crystal & symmetry & system & method & remark & result \\
\hline
Pt3NiS8 & R-3m & +2.4% biaxial strain in the (10-10) plane & rev-vdW-DF2 & doubtful: the gap is so narrow that the bands may be crossed or inverted & calculated lowest direct bandgap 0.272 eV \\
orthorhombic Ti5NbCo6 & #71 & - & BLYP & - & volume 13.6 A^3/atom \\
orthorhombic ordered Hf0.5Ti0.5O2 & #59 & - & DFT (PBEsol) & doubtful & directionally averaged hole effective mass (harmonic mean) 1.103 m_e \\
rhombohedral ordered Na0.5Li0.5CaBr3 & #146 & - & HSE06 hybrid DFT & - & calculated density 3.268 g/cm³; mean NN distance 2.833 angstrom; unit-cell edge length a 7.243 angstrom; cell parameter along the c axis 19.78 angstrom; mean Br-site bond distance (CN = 4) 2.906 angstrom \\
TiZrS2Se2 & C2/m & - & r²SCAN+D3(BJ) & - & calculated density 4.426 g/cm³; mean NN distance 2.510 angstrom; unit-cell edge length a 13.39 angstrom; b lattice parameter 3.596 angstrom; cell parameter along the c axis 6.244 angstrom; conventional unit-cell parameter β 115.7 deg \\
cubic Mn23C6 & #225 & at 1.5 GPa & SevenNet-l3i5 (machine-learned potential) & - & aggregate compressional wave velocity VP 6.877 km/s; polycrystalline shear wave velocity 3.275 km/s; Debye temperature (elastic) 514.5 K \\
hexagonal NbMoIr6 & #187 & - & PET-MAD-S 1.6 (machine-learned potential) & - & volume 14.7 A^3/atom \\
orthorhombic VFeCoRh & #47 & - & WC & - & density of states within about 0.2 eV of the Fermi energy 0.836 states/eV per atom; ⟨vF⟩ 3.392 10⁵ m/s; spin polarisation of the electronic states near the Fermi level -10.66 %; maximum site-projected spin moment 1.542 μ_B \\
orthorhombic HfSnTe4 & #36 & - & rev-vdW-DF2 & - & volume 31.4 A^3/atom \\
monoclinic Pb2Hf2ZrO8 & #12 & at 15 GPa & DFT (PBEsol) & - & directionally averaged hole effective mass (harmonic mean) 0.746 m_e; median photon energy hν for optical transitions 7.181 eV \\
Sr3TaN3 & Cmcm & - & BLYP & doubtful: it includes the strain energy of another functional's geometry & formation energy from the elements -1.32 eV per atom \\
hexagonal niobium(II) sulfide & #187 & - & rSCAN & - & density of states within about 0.2 eV of the Fermi energy 0.607 states/eV per atom; ⟨vF⟩ 5.731 10⁵ m/s \\
tetragonal BaPbCl4 & #123 & - & DFT (PBEsol) & - & lowest zone-center optical phonon frequency (negative if imaginary) 32.01 cm-1; average ε∞ 3.851; n∞ (orientational average) 1.962; birefringence (ne − no) -0.039 \\
Si3CS8 & C2 & - & r2SCAN meta-GGA & - & mean radius of the first coordination shell around the sulfur site 2.036 angstrom \\
orthorhombic Pb2CdSnTe4 & #65 & - & PET-MAD-S 1.6 (machine-learned potential) & - & formation energy from the elements -0.42 eV per atom \\
monoclinic InLu5N6 & #12 & - & HSEsol & - & calculated band gap Eg 1.63 eV \\